AlVO3 in P-1, No. 2, (100) face, top layer O, then O and AlV, from the bulk band edges; r²SCAN+U; valence band maximum below the vacuum level 4.9 eV
brannerite-type ZnV2O6 in C2/m, N on O's site, site 4i at 0.31 0 0.43; r²SCAN with HSE06 band edges (remark: further charges may be stable); number of unpaired electrons in the +3 charge state 0.00; number of unpaired electrons in the +2 charge state 1; number of unpaired electrons in the +1 charge state 0.00; number of unpaired electrons in the -1 charge state 0.00
HfOS in P213, No. 198, F-for-S substitution; HSE06; charge-state transition level (+1/0) referenced to the VBM 3.96 eV; charge-state transition level (+1/0) under the CBM 0.06 eV
Bi3(TeO6)(BO3) in P63, No. 173, (10-10) face, top layer a half-occupied layer of O, then a half-occupied layer of O and O; r²SCAN; displacement of surface oxygen atoms away from the middle of the slab -0.20 angstrom